Computed values

Within r2SCAN+rVV10, MnN2Se2 (No. 12) is found to have a shear modulus of 11.0 GPa, a Young's modulus of 27.0 GPa, a Poisson ratio of 0.23, a density of 3.80 g/cm³, a hydrostatic bulk modulus of 12.2 GPa and a universal anisotropy index of 6.9. iron mononitride (No. 59) was studied in r²SCAN, where its distance to the next valence band of its spin equals 0.17 eV. Sr2Pt3Ga4Ge (P-4m2) was studied in r²SCAN, where its density equals 9.20 g/cm³. GdHg (No. 221) was studied in r²SCAN, where its mean Bader basin volume (Gd) equals 20.3 Å³ and its mean Bader basin volume (Hg) equals 31.6 Å³. Within HSE06, Li2ZnW2O8 (No. 2) is found to have a calculated least direct gap of 4.99 eV, a calculated band gap with spin-orbit coupling of 4.85 eV and a calculated least direct gap with spin-orbit coupling of 4.97 eV. La3YNi4 (No. 25) was studied in r²SCAN, where its formation energy equals -0.28 eV per atom. SrCo2Si2 (Cmcm) was studied in r²SCAN, where its nearest neighbours (Co–Si) equals 2.22 Å and its nearest neighbours (Sr–Co) equals 3.17 Å. RaEuAgS3 (C2/m) was studied in r2SCAN+rVV10, where its mean Bader charge (Ag) equals 0.44 e, its mean Bader charge (Ra) equals 1.50 e, its mean Bader charge (Eu) equals 1.72 e and its mean Bader charge (S) equals -1.22 e. Within r²SCAN, Am2O2At (No. 12) is found to have a nearest neighbours (Am–O) of 2.27 Å and a nearest neighbours (Am–At) of 3.57 Å. Within r2SCAN+rVV10 shifted to the HSE06 gap, PmTmCl3 (No. 12) is found to have a refractive index at 589 nm (at 15° from a) of 1.53, a refractive index at 589 nm (along b) of 3.27 and a refractive index at 589 nm (at 42° from c) of 2.80. La6NiRhIr2 (No. 146) was studied in r²SCAN, where its electrons per atom (filled shells, La 5d) equals 2.1, its band centre from the Fermi level (filled shells, La 5d) equals -2.18 eV, its electrons per atom (filled shells, La 4f) equals 0.2, its band centre from the Fermi level (filled shells, La 4f) equals -2.12 eV, its electrons per atom (filled shells, Ni 3d) equals 8.9 and its band centre from the Fermi level (filled shells, Ni 3d) equals -1.98 eV. Within r²SCAN, Eu2Mg3H10 (No. 12) is found to have an elastic constant (C46) of 3.0 GPa.